Calculated properties

## CrPd$_9$Sn$_2$ (P4/mmm, tetragonal)
r2SCAN meta-GGA results
absolute value of the spin moment μ$_S$ at the Cr site (SOC included): 3.41 Bohr magnetons

## Yb$_2$Te$_2$S$_2$O$_{13}$ (P$\bar{1}$, triclinic)
r2SCAN meta-GGA results
absolute value of the spin moment μ$_S$ at the Yb site (SOC included): 0.87 Bohr magnetons

## CsZnCmS$_3$ (Cmcm, orthorhombic)
r2SCAN+rVV10 results
magnitude of the Cm spin magnetic moment with spin-orbit coupling: 6.49 Bohr magnetons

## CaNiIr (Imma)
r2SCAN meta-GGA results
absolute value of the spin moment μ$_S$ at the Ni site (SOC included): 0.00 Bohr magnetons
total spin moment (SOC included): 0.00 μB per formula unit